First-principles data

Tb2Co3Ge5 (Ibam), (011) surface by DFT (PBEsol) → E_surf 1.48 J/m^2
tetragonal ordered CuIn0.5Al0.5Se2 (I-4) by Kwant, on bands from HSE06 with spin-orbit coupling → tunnel diode peak current density J_P 3.61 log₁₀ of A/cm², zero-bias tunnelling resistance-area product R_0A -5.1 log₁₀ of Ω cm², tunnel current density J_tun at a reverse voltage of 0.3 V 5.2 log₁₀ of A/cm²
BaGa12O19 (P63/mmc), (10-13) surface by r2SCAN+rVV10 (remark: may be polar) → E_surf 2.09 J/m^2
beta-GaS (P63/mmc) by AMSET without the carriers' screening of phonons (r2SCAN's bands fitted to HSE06's, with spin-orbit coupling) → polar optical phonon (POP) fraction of intrinsic electron scattering at 600 K 90 %, best-to-worst-axis S²σ ratio at 600 K from AMSET, at the electron concentration that maximizes the best-axis S²σ 1.4, maximum n-type power factor along the best axis at 600 K (AMSET) 26.3 μW/(cm K²), electrical conductivity σ calculated with AMSET for 10¹⁹ cm⁻³ electron doping at 600 K 41 S/cm, AMSET carrier mobility at an n-type doping level of 10¹⁹ cm⁻³ and T = 600 K 26 cm²/(V s)
PrNi2Sn2 (I4/mmm), (103) surface, no spin by r2SCAN+rVV10 → E_surf 1.02 J/m^2
orthorhombic SrBi4Ti4O15 by r2SCAN, static, by perturbation theory → maximum static SHG coefficient for parallel polarizations 16.07 pm/V, powder average of the second-order non-linear coefficient d at zero frequency 7.90 pm/V
rhombohedral CaGeTe2 (R-3m), temperature: 300, bands: hse06, carriers: electrons, doping: 19 by AMSET without the carriers' screening of phonons (r2SCAN's bands fitted to HSE06's, with spin-orbit coupling) → electron mobility at 300 K (AMSET) 81 cm²/(V s), second-best-axis μ_n at 300 K computed with AMSET 115 cm²/(V s), polar optical phonon (POP) fraction of intrinsic electron scattering at 300 K 97 %, Fröhlich scattering rate for electrons in the pristine material at 300 K 71.6 per ps, AMSET carrier mobility at an n-type doping level of 10¹⁹ cm⁻³ and T = 300 K 61 cm²/(V s), electrical conductivity σ calculated with AMSET for 10¹⁹ cm⁻³ electron doping at 300 K 97 S/cm
hexagonal Sc2Co2Ni15 (P63/mmc) by r2SCAN meta-GGA → shear elastic modulus 86 GPa, elastic modulus 223 GPa
rhombohedral Al6C3N2 (R-3m) by a fit to the RPA's screening (on r2SCAN's bands) → screening wave vector 1.35 Å⁻¹
(11-20) hexagonal BaPd3Au2 surface (P6/mmm) by r2SCAN meta-GGA → workfunction 3.91 eV
5H-CaAlSi by time-dependent r2SCAN → main peak position of the TDDFT energy-loss function 14.1 eV
hexagonal SrHgPb (P63mc) by r2SCAN+rVV10 → shear elastic modulus 25 GPa, elastic modulus 63 GPa
KInTe2 (I4/mcm) by r2SCAN meta-GGA → largest eigenvalue of κ_lat (r2SCAN, phonon BTE, T = 300 K) 2.60 W/m-K
CuCd2AlS4 (I-4) by r2SCAN+rVV10 → mean atomic volume 21.3 Å³/atom
AgCuIn2Te2Se2 (C2) by r2SCAN+rVV10 → bulk modulus K 53 GPa
triclinic Ga2Ti2O7 (P-1) by r2SCAN meta-GGA → mean atomic volume 10.2 Å³/atom